Simulation summary

With r2SCAN+rVV10, we obtain for a V atom (in C6H18N3V; bonded to 3 N, and to Si of the surface) of the adsorbed product of the step Si-H* + V(NMe2)4 → Si-V(NMe2)3* + HNMe2 on (2×1)-reconstructed Si(100) surface with each dimer atom capped by one H (adsorption density 0.85 nm⁻²) (remark: the product may have lower forms) a shortest V-N bond distance of 1.83 Å, a longest V-N bond distance of 1.85 Å, a V–Si(surf) bond length of 2.55 Å and a height h above the top non-H atom of the adsorbate-free slab of 2.6 Å.